Computed values

When a sheet of CoCl3 (P-31m) (4 layers) is calculated with r²SCAN, the E_vac − E_VBM is 7.09 eV.
We ran PBEsol on the (100) surface of Rh4CoNi5 (C2/m) (12.8 Å film) and found that its magnetic moment is 0.75 μB/atom.